First-principles data

CsNa7Ni2O6 (C2/m) was studied in PBE+U, where its V/N equals 16 A^3/atom. Within r2SCAN, titanium cadmium nitride (Ti2CdN2) (P4mm) (external pressure of 10 GPa) is found to have a mean density of states in a window of roughly ±0.2 eV centred on EF of 0.400 states/eV per atom. Within r2SCAN, a two-dimensional structure of SSe3Sn2 (remark: doubtful: the cells may differ in a second way, such as a distortion that only some of them made, so their differences needn't come from the stated change) is found to have a mean nearest-neighbor separation of 2.653 Å, a thickness t measured between outermost atomic centres of 3.181 Å, a unit-cell edge length a of 3.796 Å, a lattice constant b of 6.568 Å and an average of the 6 shortest interatomic distances from the Sn site of 2.682 Å. Within PBEsol, cesium potassium iodide (CsKI2) (P-3m1) is found to have a direction-averaged hole mass mh (harmonic mean) of 0.925 m_0, a Hill-averaged shear modulus GH of 4.99 GPa, a VRH-averaged elastic modulus E of 13.08 GPa, a single-crystal elastic constant C11 of 15.03 GPa and a single-crystal elastic constant C12 of 9.30 GPa. Within PET-OMAD-S (machine-learned potential), CaCu5 (P6/mmm) (+0.5% biaxial strain in the (0001) plane) is found to have a V/N of 15 A^3/atom. Within MACE-MPA-0 (machine-learned potential), FeKLaO6Ta (P4mm) (remark: not the ground state) is found to have a single-crystal elastic constant C44 of 14.42 GPa. MgZn3O4 (Pmm2) was studied in PBEsol, where its largest O–ligand distance in the first coordination shell equals 1.982 Å. strontium manganese oxide (Sr2Mn2O5) (P4/mmm) (relaxed from Cmmm) was studied in LDA (remark: not the ground state; doubtful: it includes the strain energy of another functional's geometry), where its heat of formation equals -2.7 eV atom⁻¹.